With PBEsol, we obtain for Ge3Si7 (space group R3m) (+0.8% biaxial strain in the (010) plane) a strain-induced change in total energy of 1.567 meV per atom and an average in-plane normal stress (+ tensile, − compressive) of 1.513 GPa. Calculations on LaPb2NbO6 (space group Amm2) (-1.5% biaxial strain in the (001) plane) with PBE yield a strain-induced change in total energy of 3.265 meV per atom and an average in-plane normal stress (+ tensile, − compressive) of -1.793 GPa. With PBE+D3(BJ), we obtain for HfPtS2Se2 (space group Pm) (+3% shear strain between [010] and [100]) a strain-induced change in total energy of 0.878 meV per atom and a shear component of the stress tensor of 0.438 GPa. Calculations on MoSi4C5 (space group P3m1) (+3% uniaxial strain along [0001]) with MACE-MPA-0 (machine-learned potential) yield a strain-induced change in total energy of 11.90 meV per atom and a uniaxial stress (+ tensile, − compressive) of 11.84 GPa. With MACE-MPA-0 (machine-learned potential), we obtain for Ga6SbBi5 (space group Pmm2) (+1.6% uniaxial strain along [100]) a strain-induced change in total energy of 1.363 meV per atom and a uniaxial stress (+ tensile, − compressive) of 0.834 GPa. Calculations on PbS2 (space group I4/mcm) (+1% biaxial strain in the (100) plane) with PBEsol yield a strain-induced change in total energy of 0.769 meV per atom and an average in-plane normal stress (+ tensile, − compressive) of 0.587 GPa. With PET-OMAD-S (machine-learned potential), we obtain for Si6Ge5Sn (space group Cm) (+4.5% shear strain between [010] and [100]) a strain-induced change in total energy of 4.358 meV per atom and a shear component of the stress tensor of 1.378 GPa. With SevenNet-0 (machine-learned potential), we obtain for ZnAl2O4 spinel (space group Fd-3m) (+2.4% biaxial strain in the (001) plane, other dimensions held) a strain-induced change in total energy of 13.57 meV per atom and an average in-plane normal stress (+ tensile, − compressive) of 8.816 GPa. With PET-OMAD-S+D3(BJ) (machine-learned potential), we obtain for ZrGe2N4 (space group R3m) (+3% uniaxial strain along [0001], other dimensions held) a strain-induced change in total energy of 8.931 meV per atom and a uniaxial stress (+ tensile, − compressive) of 8.227 GPa. With PBEsol, we obtain for Fe6Ga2C (space group P4/mmm) (-2.4% biaxial strain in the (100) plane) (remark: doubtful) a strain-induced change in total energy of 17.46 meV per atom. With PBE+D3, we obtain for B2AlP2As (space group P3m1) (+1.2% uniaxial strain along [0001]) a strain-induced change in total energy of 1.930 meV per atom and a uniaxial stress (+ tensile, − compressive) of 3.373 GPa. Calculations on wurtzite SiC (+1.5% biaxial strain in the (0001) plane, other dimensions held) with GFN1-xTB (tight binding) yield a strain-induced change in total energy of 7.960 meV per atom and an average in-plane normal stress (+ tensile, − compressive) of 7.280 GPa. With Stillinger-Weber (force field), we obtain for Zn3SSeTe (space group P3m1) (-1.5% biaxial strain in the (0001) plane, other dimensions held) a strain-induced change in total energy of 8.616 meV per atom and an average in-plane normal stress (+ tensile, − compressive) of -3.999 GPa. With PBE, we obtain for PtNi4 (space group R-3m) (-1% biaxial strain in the (0001) plane) (remark: doubtful) a strain-induced change in total energy of 3.428 meV per atom. Calculations on cubic SrVO3 (space group Pm-3m) (+2.4% biaxial strain in the (110) plane, other dimensions held) with SevenNet-0 (machine-learned potential) yield a strain-induced change in total energy of 12.17 meV per atom and an average in-plane normal stress (+ tensile, − compressive) of 6.602 GPa. Calculations on V5B2Si (space group I4/mcm) (+1.2% uniaxial strain along [100]) with PET-OMat-S (machine-learned potential) yield a strain-induced change in total energy of 2.016 meV per atom and a uniaxial stress (+ tensile, − compressive) of 4.865 GPa. Calculations on Ta2O5 (space group Pmmn) (-1.5% uniaxial strain along [001], other dimensions held) with SevenNet-0 (machine-learned potential) yield a strain-induced change in total energy of 5.790 meV per atom and a uniaxial stress (+ tensile, − compressive) of -9.730 GPa. With PBEsol, we obtain for In2GaAs2Sb (space group Cm) (+0.8% biaxial strain in the (100) plane) a strain-induced change in total energy of 1.132 meV per atom and an average in-plane normal stress (+ tensile, − compressive) of 0.835 GPa. Calculations on KRbAu2O4 (space group Amm2) (-3% biaxial strain in the (001) plane) with PBE+D3 (remark: doubtful: it relaxed to a cell whose proportions differ from the given one's by over 8%) yield a strain-induced change in total energy of 11.08 meV per atom and an average in-plane normal stress (+ tensile, − compressive) of -3.023 GPa. Calculations on high quartz (SiO2) (+2% uniaxial strain along [0001], other dimensions held) with non-SCC DFTB (tight binding) yield a strain-induced change in total energy of 3.423 meV per atom and a uniaxial stress (+ tensile, − compressive) of 4.179 GPa. With PET-MAD-S 1.6 (machine-learned potential), we obtain for ZrSiO4 (space group I41/amd) (-4.5% uniaxial strain along [110]) a strain-induced change in total energy of 10.68 meV per atom and a uniaxial stress (+ tensile, − compressive) of -6.904 GPa. Calculations on Mn6AlGaC2 (space group Fm-3m) (+1.6% uniaxial strain along [111], other dimensions held) with CHGNet 0.3.0 (machine-learned potential) yield a strain-induced change in total energy of 1.344 meV per atom and a uniaxial stress (+ tensile, − compressive) of 2.369 GPa. With GFN1-xTB (tight binding), we obtain for TiVN2 (space group Pmm2) (+1% biaxial strain in the (010) plane) a strain-induced change in total energy of 2.228 meV per atom and an average in-plane normal stress (+ tensile, − compressive) of 3.649 GPa. Calculations on ZrW2 (space group Fd-3m) (+2.4% uniaxial strain along [111], other dimensions held) with PET-MAD-S 1.6 (machine-learned potential) yield a strain-induced change in total energy of 10.61 meV per atom and a uniaxial stress (+ tensile, − compressive) of 7.556 GPa. Calculations on hcp Ti (-2.4% biaxial strain in the (10-10) plane) with GFN1-xTB (tight binding) yield a strain-induced change in total energy of 15.07 meV per atom and an average in-plane normal stress (+ tensile, − compressive) of -6.118 GPa. Calculations on GdBi (space group Fm-3m) (-0.8% biaxial strain in the (111) plane) with PET-OMat-S (machine-learned potential) yield a strain-induced change in total energy of 0.731 meV per atom and an average in-plane normal stress (+ tensile, − compressive) of -0.434 GPa. Calculations on spinel CdGa2O4 (space group Fd-3m) (+1% biaxial strain in the (001) plane) with PBEsol yield a strain-induced change in total energy of 0.808 meV per atom and an average in-plane normal stress (+ tensile, − compressive) of 1.330 GPa. Calculations on BaNi2As2 (space group C2/m) (-0.8% biaxial strain in the (001) plane) with PET-OMat-S (machine-learned potential) yield a strain-induced change in total energy of 1.141 meV per atom and an average in-plane normal stress (+ tensile, − compressive) of -0.909 GPa. Calculations on Zr4TiN5 (space group R-3m) (+1% biaxial strain in the (0001) plane) with PET-OMat-S (machine-learned potential) yield a strain-induced change in total energy of 2.890 meV per atom and an average in-plane normal stress (+ tensile, − compressive) of 3.938 GPa. Calculations on KLaZr2O6 (space group I-42m) (+4.5% biaxial strain in the (100) plane, other dimensions held) with MACE-MPA-0 (machine-learned potential) yield a strain-induced change in total energy of 59.47 meV per atom and an average in-plane normal stress (+ tensile, − compressive) of 13.28 GPa. With PET-MAD-S 1.6 (machine-learned potential), we obtain for Sc2AlBiO6 (space group R3) (-2% biaxial strain in the (0001) plane) a strain-induced change in total energy of 11.52 meV per atom and an average in-plane normal stress (+ tensile, − compressive) of -8.058 GPa. Calculations on In2AlAs3 (space group Cc) (+2% biaxial strain in the (010) plane, other dimensions held) with PET-OMAD-S (machine-learned potential) yield a strain-induced change in total energy of 8.589 meV per atom and an average in-plane normal stress (+ tensile, − compressive) of 2.502 GPa.